Simulation summary

PBEsol at r²SCAN's lattice predicts that a H interstitial neighboring substitutional Zn on the Ga site in hexagonal gallium mononitride (charge 0, C3v symmetry, local vibrational mode: the 2nd highest of 3, 2-fold degenerate) (remark: may lie within the host's longitudinal optical band) has a harmonic vibrational frequency of 732 cm^-1. ωB97X-D3(BJ) gives gaseous WSCl4⁺ (doublet, cation of: tetrachlorosulfidotungsten) a r(W-S) of 2.225 Å, a shortest W–Cl bond length (central atom to ligand) of 2.190 Å, a longest W–Cl distance from the central atom to a ligand of 2.241 Å, a narrowest Cl–W–Cl angle of 95 °, a largest ∠Cl–W–Cl of 161 ° and a minimum Cl-W-S angle of 80 °. r²SCAN predicts that a Cr interstitial in monoclinic hafnium zirconate (HfZrO₄) in Pc (ordered alloy, lowest-energy configuration along the migration path) (remark: a rival form or path lies close; not checked against measurements) has a V_rel (q = 0) of 11.4 Å³. HSE06 on r²SCAN geometries gives an O atom (bonded to 1 In and 2 Ga; 2.82 Å from the defect) at an O vacancy holding one H (charge +1; as H on metal; the missing O was bonded to 2 In, 1 Ga and 1 Zn; nearest metals Ga at 1.8 Å, Zn at 2.2 Å, In at 2.6 Å, In at 2.8 Å and Ga at 3.3 Å) in amorphous InGaZnO4 (cooled at 270 K/ps) (remark: such values missed their lab check; a learned potential made the glass; the sign means little, as η is near 1) an oxygen-17 quadrupolar coupling C_Q of -5.24 MHz. r²SCAN gives an extra Al atom in borosilicate glass with four B to 15 Si (charge +3, mean over cells' lowest sites) (remark: this method missed its lab check; the glass is a bond-switching model) a distance from Al to its nearest neighbor of 1.85 Å. B3LYP-D4/C-PCM with no outer waters predicts that aqueous [Cu(CN)4]³⁻ (tetrahedral, singlet, ligand bound by 4 C; ligand, in any protonation state: cyanide) has a ZPE of 74.2 kJ/mol and a coordination number of Cu of 4. rev-vdW-DF2//r²SCAN+rVV10 predicts that the reaction HCl(g) → HCl(surface, split or whole) on HCl-dosed β-Si₃N₄(0001) with 6.0 nm⁻² NH₂ and 6.0 nm⁻² NH, at HCl coverage 5.3 nm⁻² (surface area of 1.50 nm² per cell) (remark: not checked against measurements) has a mean energy change of the reaction on going from zero to this coverage of -1.04 eV and an average reaction energy from 4.0 per nm² to this coverage of -1.08 eV. r²SCAN predicts that substitutional H on the P site in cubic indium monophosphide in F4̄3m (charge-neutral defect, H relaxed from the lattice site to an interstitial-like position next to a vacancy) has an on-site spring constant k_min of hydrogen in the most compliant direction of 1.2 eV/Å², a middle eigenvalue of the on-site force-constant matrix of H of 1.6 eV/Å² and a maximum principal value of the onsite force-constant tensor Φ_ii of the hydrogen atom of 3.9 eV/Å².